Simulation summary

| compound | case | theory | remark | result |
|---|---|---|---|---|
| Ir(c-C(CHCH$_3$)CHCHCHCH)* → Ir* + c-C(CHCH$_3$)CHCHCHCH* on Ir(111) | - | harmonic transition-state theory on optB88-vdW//rev-vdW-DF2 | the same calculation in rev-vdW-DF2 missed its lab check on barriers | log10 k$_f$(200 °C) in s⁻¹ 0.7; log10 k$_f$(300 °C) in s⁻¹ 2.7; log10 k$_f$(400 °C) in s⁻¹ 4.2; log₁₀(k_−1/s⁻¹), reverse step, per site with θ = 1 for each reacting adsorbate, T = 300 °C 3.7 |
| BH$_2$F(ads) → BH$_2$(ads) + F(ads) on the Mo(110) surface | - | harmonic transition-state theory on r2SCAN+rVV10//rev-vdW-DF2 | the same calculation in rev-vdW-DF2 missed its lab check on barriers | log10 k$_f$(200 °C) in s⁻¹ 6.4; log10 k$_f$(300 °C) in s⁻¹ 7.5; log10 k$_f$(400 °C) in s⁻¹ 8.3; log₁₀(k_−1/s⁻¹), reverse step, per site with θ = 1 for each reacting adsorbate, T = 300 °C 3.1; log10 of the reaction probability per gas-surface collision at 300 °C 0.0 |
| reaction cyclo[C(CH2CH3)CH2CH2CHCH]* → EtCpH* + H* on Al/Ni-terminated NiAl(110) | EtCpH: 1-ethylcyclopentadiene | harmonic transition-state theory on optB88-vdW//rev-vdW-DF2 | the same calculation in rev-vdW-DF2 missed its lab check on barriers | log10 k$_f$(200 °C) in s⁻¹ 7.8; log10 k$_f$(300 °C) in s⁻¹ 8.8; log10 k$_f$(400 °C) in s⁻¹ 9.6; log₁₀(k_−1/s⁻¹), reverse step, per site with θ = 1 for each reacting adsorbate, T = 300 °C 8.9 |
| Rh(CH$_2$CHCH$_2$)$_2$(ads) → Rh(CH$_2$CHCH$_2$)(CH$_2$CHCH)(ads) + H(ads) on the Rh(111) surface | - | harmonic transition-state theory on rev-vdW-DF2 | this method missed its lab check on barriers | log10 k$_f$(200 °C) in s⁻¹ 9.9; log10 k$_f$(300 °C) in s⁻¹ 10.4; log10 k$_f$(400 °C) in s⁻¹ 10.7; log₁₀(k_−1/s⁻¹), reverse step, per site with θ = 1 for each reacting adsorbate, T = 300 °C 5.6 |
| the reaction CH3N(CH3)CH2CHCH2* → N(CH3)2* + CH2CHCH2* on Al-terminated θ-CuAl2(001) | - | harmonic transition-state theory on optB88-vdW//rev-vdW-DF2 | the same calculation in rev-vdW-DF2 missed its lab check on barriers | log10 k$_f$(200 °C) in s⁻¹ 5.5; log10 k$_f$(300 °C) in s⁻¹ 7.0; log10 k$_f$(400 °C) in s⁻¹ 8.1; log₁₀(k_−1/s⁻¹), reverse step, per site with θ = 1 for each reacting adsorbate, T = 300 °C 0.1; log10 of the reaction probability per gas-surface collision at 300 °C 0.0 |
| the reaction AlH(N(CH3)3)* → Al(N(CH3)3)* + H* on Ru(0001) | - | harmonic transition-state theory on rev-vdW-DF2 | this method missed its lab check on barriers | log10 k$_f$(200 °C) in s⁻¹ 13.0; log10 k$_f$(300 °C) in s⁻¹ 13.1; log10 k$_f$(400 °C) in s⁻¹ 13.1; log₁₀(k_−1/s⁻¹), reverse step, per site with θ = 1 for each reacting adsorbate, T = 300 °C 12.4 |
| cleavage of fluorine from surface-bound SiClF, with SiCl and F both staying adsorbed, on tetragonal MoSi$_2$(112) terminated by silicon | - | harmonic transition-state theory on rev-vdW-DF2 | this method missed its lab check on barriers; the saddle has no imaginary mode on a rigid slab; the surface itself rearranges | log10 k$_f$(200 °C) in s⁻¹ 5.3; log10 k$_f$(300 °C) in s⁻¹ 6.5; log10 k$_f$(400 °C) in s⁻¹ 7.4 |
| CCNH$_2$* → CCNH* + H* on Ni/Si-terminated NiSi(111) | - | harmonic transition-state theory on optB88-vdW//rev-vdW-DF2 | the same calculation in rev-vdW-DF2 missed its lab check on barriers | log10 k$_f$(200 °C) in s⁻¹ 3.5; log10 k$_f$(300 °C) in s⁻¹ 5.1; log10 k$_f$(400 °C) in s⁻¹ 6.3; log₁₀(k_−1/s⁻¹), reverse step, per site with θ = 1 for each reacting adsorbate, T = 300 °C 0.6 |
| C2* → 2 C* on the Al/Rh-terminated RhAl(110) surface | - | harmonic transition-state theory on RPBE//rev-vdW-DF2 | only an estimate, as no saddle converged | log10 k$_f$(200 °C) in s⁻¹ -19.1; log10 k$_f$(300 °C) in s⁻¹ -13.5; log10 k$_f$(400 °C) in s⁻¹ -9.5; log₁₀(k_−1/s⁻¹), reverse step, per site with θ = 1 for each reacting adsorbate, T = 300 °C 5.8 |
| elementary step SiH$_2$N(CH$_3$)$_2$* + * → N(CH$_3$)$_2$* + SiH$_2$* on W(110) | - | harmonic transition-state theory on rev-vdW-DF2 | this method missed its lab check on barriers | log10 k$_f$(200 °C) in s⁻¹ 10.2; log10 k$_f$(300 °C) in s⁻¹ 10.8; log10 k$_f$(400 °C) in s⁻¹ 11.2; log₁₀(k_−1/s⁻¹), reverse step, per site with θ = 1 for each reacting adsorbate, T = 300 °C 6.5 |
| reaction Ta((CH3)3CN)N* → TaN* + (CH3)3CN* on N-terminated ε-TaN(10-11) | - | harmonic transition-state theory on RPBE//rev-vdW-DF2 | no saddle, and the path may rise further | log10 k$_f$(200 °C) in s⁻¹ -4.2; log10 k$_f$(300 °C) in s⁻¹ -1.4; log10 k$_f$(400 °C) in s⁻¹ 0.6; log₁₀(k_−1/s⁻¹), reverse step, per site with θ = 1 for each reacting adsorbate, T = 300 °C -1.8 |
| Mo(NH)(PF$_3$)* dissociation to Mo(NH)* + PF$_3$* on β-Mo$_2$N(001) (Mo/N termination) | - | harmonic transition-state theory on optB88-vdW//rev-vdW-DF2 | the same calculation in rev-vdW-DF2 missed its lab check on barriers; an earlier saddle may be higher; no saddle was found on the path; further bonds break past the saddle | log10 k$_f$(200 °C) in s⁻¹ 6.1; log10 k$_f$(300 °C) in s⁻¹ 7.5; log10 k$_f$(400 °C) in s⁻¹ 8.4 |
| CH$_3$OH_ads → CH$_2$OH_ads + H_ads on silicon-terminated CoSi$_2$(111) | - | harmonic transition-state theory on RPBE//rev-vdW-DF2 | - | log10 k$_f$(200 °C) in s⁻¹ -3.2; log10 k$_f$(300 °C) in s⁻¹ -0.6; log10 k$_f$(400 °C) in s⁻¹ 1.2; log₁₀(k_−1/s⁻¹), reverse step, per site with θ = 1 for each reacting adsorbate, T = 300 °C 0.6; log10 of the reaction probability per gas-surface collision at 300 °C -16.8 |
| the reaction CH3CH2OH* → CH3CHOH* + H* on Ni(111) | - | harmonic transition-state theory on optB88-vdW//rev-vdW-DF2 | the same calculation in rev-vdW-DF2 missed its lab check on barriers | log10 k$_f$(200 °C) in s⁻¹ 5.3; log10 k$_f$(300 °C) in s⁻¹ 6.6; log10 k$_f$(400 °C) in s⁻¹ 7.6; log₁₀(k_−1/s⁻¹), reverse step, per site with θ = 1 for each reacting adsorbate, T = 300 °C 7.8; log10 of the reaction probability per gas-surface collision at 300 °C -3.7 |
| the reaction CH2NH2* → CHNH2* + H* on Si-terminated TiSi(210) (axes b < c < a) | - | harmonic transition-state theory on r2SCAN+rVV10//rev-vdW-DF2 | the same calculation in rev-vdW-DF2 missed its lab check on barriers | log10 k$_f$(200 °C) in s⁻¹ 5.1; log10 k$_f$(300 °C) in s⁻¹ 6.6; log10 k$_f$(400 °C) in s⁻¹ 7.6; log₁₀(k_−1/s⁻¹), reverse step, per site with θ = 1 for each reacting adsorbate, T = 300 °C 4.5 |
| formation of SiH$_3$* and SiH$_2$* from SiH$_3$SiH$_2$* on the Co/Si-terminated (100) facet of CoSi already carrying 12.8 Si adatoms per nm² | slab area 1.17 × 10⁻¹⁴ cm² per cell | harmonic transition-state theory on r2SCAN+rVV10//rev-vdW-DF2 | the same calculation in rev-vdW-DF2 missed its lab check on clean surfaces' barriers; the slab's lower magnetic state isn't used | log10 k$_f$(200 °C) in s⁻¹ 1.7; log10 k$_f$(300 °C) in s⁻¹ 3.5; log10 k$_f$(400 °C) in s⁻¹ 4.7; log₁₀(k_−1/s⁻¹), reverse step, per site with θ = 1 for each reacting adsorbate, T = 300 °C 1.5 |